DFT results

1. a-ZnSnO₃, reaction Zn-O + H2 → Zn-H + H-O of one molecule with one Zn-O bond, at one 1.88 Å Zn–O bond chosen for a low-energy product, with the attacked Zn bonded to 4 O and the leaving O bonded to 3 Zn at 97° and 101° to the bond, in the product: r2SCAN+rVV10 (remark: a learned potential made the glass; other bonds change too; reducing the cations instead may be far more favourable; the molecule falls apart with no barrier) distance from the attacked Zn to the leaving O 3.32 Å, distance from the attacked Zn to the molecule's attacking H 1.60 Å, distance from the molecule's attacking H to the transferred H 1.43 Å, distance from the leaving O to the transferred H 0.98 Å